First-principles data

Task: estimate the harmonic transition-state theory on optB88-vdW//rev-vdW-DF2 result for the reaction IrF* → Ir* + F* on Ir(211) precovered with 11.0 O per nm² (1.09 nm² cell) (remark: the same calculation in rev-vdW-DF2 missed its lab check on clean surfaces' barriers; the layer rearranges into a higher form than its reference, and a lower one may exist; the barrier may be too high, as the path starts above the reactants' lowest state; the search may have missed a lower arrangement of the layer).
Answer: log10 of the forward rate constant in s⁻¹ at 200 °C 7.5, log10 of the forward rate constant in s⁻¹ at 300 °C 8.2 and log10 of the forward rate constant in s⁻¹ at 400 °C 8.8

Q: What does harmonic transition-state theory on RPBE//rev-vdW-DF2 give for SiH2Cl* dissociation to SiH2* + Cl* over the hexagonal MoSi2(10-11) surface with Si termination (remark: a pose with a barely broken bond is lower; the path may rise further; only an estimate, as no saddle converged)?
A: The log10 of the forward rate constant in s⁻¹ at 200 °C is 11.5, the log10 of the forward rate constant in s⁻¹ at 300 °C is 11.6 and the log10 of the forward rate constant in s⁻¹ at 400 °C is 11.6.

Q: What does harmonic transition-state theory on r2SCAN+rVV10//rev-vdW-DF2 give for the H-transfer step from adsorbed CH3CH2OH to the Cu(111) surface, CH3CH2OH* → CH3CH2O* + H* (remark: the same calculation in rev-vdW-DF2 missed its lab check on barriers)?
A: The log10 of the forward rate constant in s⁻¹ at 200 °C is 3.4, the log10 of the forward rate constant in s⁻¹ at 300 °C is 5.0, the log10 of the forward rate constant in s⁻¹ at 400 °C is 6.2, the log10 of the backward rate constant in site⁻¹ s⁻¹ at 300 °C and unit coverages is 2.0 and the common logarithm of the reaction probability per molecule striking the surface from the gas at 300 °C is -5.5.

Task: estimate the harmonic transition-state theory on rev-vdW-DF2 result for the conversion of Al(N(CH3)2)2 and TiBr4 into Al(N(CH3)2)2Br and TiBr3 (all adsorbed) on the aluminum-terminated (110) face of Al3Ti (remark: this method missed its lab check on barriers; the program warned about an electronic state).
Answer: log10 of the forward rate coefficient in s⁻¹ per surface site at 200 °C, for unit coverages of the reactants 7.8, log10 of the forward rate coefficient in s⁻¹ per surface site at 300 °C, for unit coverages of the reactants 8.6, log10 of the forward rate coefficient in s⁻¹ per surface site at 400 °C, for unit coverages of the reactants 9.2 and log10 of the backward rate constant in site⁻¹ s⁻¹ at 300 °C and unit coverages 8.2

Task: estimate the harmonic transition-state theory on RPBE//rev-vdW-DF2 result for the reaction Ta(NH)Cl4* + H* → Ta(NH)Cl3* + HCl* on N-terminated ε-TaN(10-11) (remark: a bond is so stretched that an adsorbate may be little more than its pieces; the barrier may be far too high, as the path may not begin at the reactant's lowest pose; only an estimate, as no saddle converged; a reactant or product has no intact minimum).
Answer: log10 of the forward rate coefficient in s⁻¹ per surface site at 200 °C, for unit coverages of the reactants -11.6, log10 of the forward rate coefficient in s⁻¹ per surface site at 300 °C, for unit coverages of the reactants -7.3 and log10 of the forward rate coefficient in s⁻¹ per surface site at 400 °C, for unit coverages of the reactants -4.3

Q: What does harmonic transition-state theory on RPBE//rev-vdW-DF2 give for TiBr4(ads) + AlCl3(ads) → AlBrCl3(ads) + TiBr3(ads) on Al-terminated γ-TiAl(110) (remark: close to its periodic image, so may depend on the cell's size; further bonds break past the saddle)?
A: The log10 of the forward rate coefficient in s⁻¹ per surface site at 200 °C, for unit coverages of the reactants is 0.4, the log10 of the forward rate coefficient in s⁻¹ per surface site at 300 °C, for unit coverages of the reactants is 2.4 and the log10 of the forward rate coefficient in s⁻¹ per surface site at 400 °C, for unit coverages of the reactants is 3.9.

Q: What does harmonic transition-state theory on optB88-vdW//rev-vdW-DF2 give for the reaction Ru(Me-amd)2(CO)2* + H* → Ru(Me-amd)(CO)2* + HMe-amd* on Ru(0001) precovered with 10.1 H per nm² (1.59 nm² cell, HMe-amd: N,N'-dimethylacetamidine, Me-amd: N,N'-dimethylacetamidinate) (remark: the same calculation in rev-vdW-DF2 missed its lab check on clean surfaces' barriers; the search may have missed a lower arrangement of the layer; the barrier may be too low, as DFT didn't follow the whole path; DFT didn't follow the whole path; may be too fast, as any rise to the separated fragments isn't counted)?
A: The log10 of the forward rate coefficient in s⁻¹ per surface site at 200 °C, for unit coverages of the reactants is 3.7, the log10 of the forward rate coefficient in s⁻¹ per surface site at 300 °C, for unit coverages of the reactants is 5.3 and the log10 of the forward rate coefficient in s⁻¹ per surface site at 400 °C, for unit coverages of the reactants is 6.4.

Q: What does harmonic transition-state theory on RPBE//rev-vdW-DF2 give for the reaction Al(iPr-amd)* → Al* + iPr-amd* on Al/Co-terminated CoAl(110) (iPr-amd: N,N'-diisopropylacetamidinate) (remark: the program warned about an electronic state; DFT didn't follow the whole path)?
A: The log10 of the forward rate constant in s⁻¹ at 200 °C is -20.3, the log10 of the forward rate constant in s⁻¹ at 300 °C is -14.9, the log10 of the forward rate constant in s⁻¹ at 400 °C is -11.2 and the log10 of the backward rate constant in site⁻¹ s⁻¹ at 300 °C and unit coverages is 6.5.